First-principles data

[r2SCAN with semicore states] a-InGaZnO (In:Ga:Zn = 1:2:1), O atom (bonded to 1 In, 1 Ga and 1 Zn at 1.83 to 2.07 Å), defect-free, quenched sample 1 (remark: such values missed their lab check; a learned potential made the glass): ¹⁷O C_Q = 4.40 MHz
[PBEsol ΔSCF on r2SCAN geometries] alpha-germanium, substitutional P impurity paired with a substitutional C impurity (P_Ge–C_Ge), at the measured lattice, charge -1, atom: C with 3 Ge at 1.94 to 1.95 Å, part of the defect (remark: such values missed their lab check; one k-point can split like atoms by about 0.3 eV; less sure, as charge may have moved towards the hole): C 1s core-level shift with respect to C_Ge in the 0 charge state = -1.66 eV
[DFT-PBEsol] scandium- and fluorine-doped tetragonal ZrO2 (space group P42/nmc) with Sc on 12.5% of the cation sites and F on 6.25% of the anion sites, stress-free, one quasi-random Zr28Sc4O60F4 cell (remark: not checked against measurements; the tetragonal cell is distorted, and is tetragonal only on average): smallest pseudocubic lattice constant = 5.076 angstrom, bpc (apc ≤ bpc ≤ cpc) = 5.083 angstrom, longest pseudocubic lattice parameter = 5.197 angstrom
[DFT-r2SCAN] a-InGaZnO (In:Ga:Zn = 1:1:4), O atom (bonded to 1 Ga and 2 Zn; 2.72 Å from the defect) at interstitial H (charge -1; as H on metal; nearest metals Zn at 1.6 Å, Zn at 2.0 Å, Zn at 2.5 Å, Zn at 2.7 Å and Zn at 3.1 Å) (remark: such values missed their lab check; a learned potential made the glass; usually not the lowest form at this charge; the sign means little, as η is near 1): ¹⁷O C_Q = -3.37 MHz, η (EFG) = 0.99
[B2GP-PLYP-D3(BJ)//ωB97X-D3(BJ)] SiHFBr⁻ formation by electron attachment to gas-phase SiHFBr2 with loss of a neutral bromine atom (remark: not checked against measurements): thermochemical onset at 0 K = 1.89 eV
[optB88-vdW//r2SCAN+rVV10] pristine Ru(0001), isopropoxodimethylaluminium adsorbed on a full inhibitor layer of acetylacetone (enol) (bound by Hacac → C5H7O2* + ½ H2; 2.5 per nm²), 1.57 nm² cell (remark: not checked against measurements): ΔE_ads for the molecularly adsorbed state (negative = stable) = -1.45 eV
[HSE06 on r2SCAN geometries] low-density amorphous structure of InGaZnO4 at 5.24 grams per cubic centimetre, O atom (bonded to 2 In and 1 Ga; 3.90 Å from the defect) at an O vacancy (charge 0; the missing O was bonded to 1 Ga and 2 Zn; nearest metals Zn at 1.4 Å, Zn at 1.6 Å, Ga at 1.6 Å, Zn at 3.5 Å and Ga at 3.6 Å) (remark: such values missed their lab check; a learned potential made the glass): ¹⁷O C_Q = 4.41 MHz
[DFT-r2SCAN] a-InGaZnO (In:Ga:Zn = 2:1:1), O atom (bonded to 2 In and 1 Zn at 1.90 to 2.06 Å), defect-free, quenched sample 1 (remark: such values missed their lab check; a learned potential made the glass): ¹⁷O C_Q = 4.77 MHz, η (EFG) = 0.42
[DFT-r2SCAN] vacant O site near the junction of HfO2 with the (001) surface of Si, 6.6 Å into the amorphous HfO2 from interface 2, the lower (001) face of Si against HfO2, at a site bonded to 3 Hf (remark: one site in one model; shallow levels aren't counted; a lower structure may be missing): stable defect charge state q from VBM to CBM of Si = 2 e
[DFT-PBEsol] Sn_Al at the Σ3 (112)[1-10] STGB in CsCl-type NiAl, one solute atom per 0.80 nm² (remark: not checked against measurements): E_seg at the most stable segregation site, relative to a substitutional site in bulk NiAl (negative if bound) = -0.31 eV
[r2SCAN-D4//ωB97X-D3(BJ)] gaseous Sb(CF3), name: (trifluoromethyl)antimony (remark: not checked against measurements): vertical ionization potential = 9.14 eV, adiabatic IP = 9.04 eV, vertical electron affinity = 1.67 eV, adiabatic electron affinity (AEA) = 1.79 eV, vertical electron detachment energy of the anion = 1.84 eV
[optB88-vdW//rev-vdW-DF2] elementary step CH3C(CH2)CH2* + * → CH3C(CH)CH2* + H* on RuAl(100) with Al termination (remark: not checked against measurements): energy of reaction with all species adsorbed separately = 0.63 eV
[r2SCAN+rVV10//rev-vdW-DF2] SiI4 adsorbed on Si-terminated tetragonal WSi2(112) (remark: the same calculation in rev-vdW-DF2 missed its lab check on binding energies; a pose with a barely broken bond is lower; some starts fell apart, so it may be short-lived): ΔG_ads (harmonic approximation, 200 °C, 10 Pa) = 0.54 eV, ΔG_ads (harmonic approximation, 300 °C, 10 Pa) = 0.80 eV, ΔG_ads (harmonic approximation, 400 °C, 10 Pa) = 1.05 eV
[LDA on r2SCAN+rVV10 geometries] Y_Al at the 180° domain wall parallel to (21-30) in hexagonal wurtzite AlN, an IDB* with a kink every 2½ cells, whose step moves those kinks, at +4% biaxial strain across the polar axis, charge 0, one defect per 83 Å² of wall (remark: not checked against measurements): energy barrier for the domain wall to step through the defect in the easier direction = 0.424 eV, activation energy for the domain wall to step through the defect (harder direction) = 0.440 eV, highest overall energy barrier for domain-wall motion past the defect in the easier direction = 0.796 eV, highest overall energy barrier for domain-wall motion past the defect in the harder direction = 0.835 eV, total barrier to moving the same area of domain wall with no defect present = 0.598 eV
[r2SCAN+rVV10] 2H-tungsten diselenide in P63/mmc, No. 194, vanadium at the W position: unpaired-spin count for q = 0 = 1, unpaired-spin count for q = -1 = 0.0, V local moment for q = 0 (PAW sphere) = 0.45 μB
[r2SCAN + Landauer transport] fluorite CoSi2 Σ11 (113)[1-10] symmetric tilt boundary with C replacing Si, 2.13 solute atoms per nm² (remark: this method missed its lab check on pure metals' clean boundaries): impurity-induced excess boundary resistance (resistance × area) = 0.14 fΩ m², RA product = 2.11 fΩ m², R̄ = 62.8 %, area-normalised Landauer conductance, G/A = 0.2984 ×10¹⁵ S/m²